First-principles data

* NiPtMoMn (Pmmm), same cell size and shape as VMoPtNi: r2SCAN meta-GGA (remark: doubtful) electronic DOS in a window of about ±0.2 eV centered on the Fermi energy 0.586 states/eV per atom, Fermi-surface average of vF 2.921 10⁵ m/s, DOS spin polarization near EF -43.38 %, largest on-site spin moment 3.131 Bohr magnetons
* BiTi (P6₃/mmc), initial symmetry P63/mmc: r2SCAN meta-GGA electronic DOS in a window of about ±0.2 eV centered on the Fermi energy 0.928 states/eV per atom, energy per atom referenced to the CsCl-type structure -182.1 meV atom⁻¹
* RuI₃ (P6₃/mcm), applied [0001]–[11̄00] shear of +1.5%: DFT-LDA electronic DOS in a window of about ±0.2 eV centered on the Fermi energy 0.890 states/eV per atom, E_strained − E_unstrained 0.128 meV atom⁻¹, shear stress σs 0.093 GPa
* Co₃Sb (Pm3̄m): MS-PBEl electronic DOS in a window of about ±0.2 eV centered on the Fermi energy 0.358 states/eV per atom, Fermi-surface average of vF 1.980 10⁵ m/s
* Bi₂Hf₆As (P6̄2m): GGA-PBEsol electronic DOS in a window of about ±0.2 eV centered on the Fermi energy 0.762 states/eV per atom, Voigt–Reuss–Hill shear modulus 41.97 GPa, polycrystalline Young's modulus (Hill) 112.6 GPa, elastic tensor component C11 168.4 GPa, elastic tensor component C12 98.43 GPa, elastic tensor component C13 96.92 GPa
* B2 VRu (Pm-3m): MS-PBEl electronic DOS in a window of about ±0.2 eV centered on the Fermi energy 1.589 states/eV per atom, Fermi-surface average of vF 3.190 10⁵ m/s
* SnMoV₂ (Ama2), ε_biax = -1.5% in the (010) plane: r2SCAN meta-GGA (remark: doubtful: the average over energy may be far from the value at the Fermi level itself, and can even change the other way) electronic DOS in a window of about ±0.2 eV centered on the Fermi energy 0.519 states/eV per atom
* Zr2PtRu3Si4 (P-4m2): GGA-PBEsol electronic DOS in a window of about ±0.2 eV centered on the Fermi energy 0.636 states/eV per atom
* In₃Pd₂Y₃ (P6̄2m), ε_biax = -0.8% in the (0001) plane: HSE06 hybrid DFT electronic DOS in a window of about ±0.2 eV centered on the Fermi energy 0.493 states/eV per atom, E_strained − E_unstrained 0.979 meV atom⁻¹, average in-plane stress (tensile positive) -1.050 GPa
* MoPtCo (P21/m): GGA-PBEsol electronic DOS in a window of about ±0.2 eV centered on the Fermi energy 0.857 states/eV per atom, DOS spin polarization near EF -21.94 %, Voigt–Reuss–Hill shear modulus 123.5 GPa, polycrystalline Young's modulus (Hill) 323.6 GPa, largest on-site spin moment 0.644 Bohr magnetons, Hill-averaged Poisson ratio 0.310
* CdAu₃ (I4/mmm), [110] axis strained uniaxially by +1%: BEEF-vdW electronic DOS in a window of about ±0.2 eV centered on the Fermi energy 0.295 states/eV per atom, Fermi-surface average of vF 13.48 10⁵ m/s, E_strained − E_unstrained 0.337 meV atom⁻¹, uniaxial stress (tension positive) 0.511 GPa
* GaInPd₄Nb₂ (Pmmm): r2SCAN+SOC electronic DOS in a window of about ±0.2 eV centered on the Fermi energy 0.610 states/eV per atom